Simulation summary

Ba2Cu5Zn12 (space group #166) by r2SCAN => real part of the dielectric function at 633 nm -12, imaginary part of the dielectric function at 633 nm 22
Y2Au5Ga3 (space group #36) by r2SCAN => Ga 4p orbital occupancy per atom 2.5, Ga 4p-band center vs. E_F (occupied states) -3.37 eV
Ag4Zn2Al3 (space group #12) by r2SCAN => heat of formation -0.01 eV atom⁻¹
MgPt6Sb (space group #123) by r2SCAN => average QTAIM atomic volume of Mg 5.0 Å3, average QTAIM atomic volume of Pt 17.8 Å3, average QTAIM atomic volume of Sb 14.8 Å3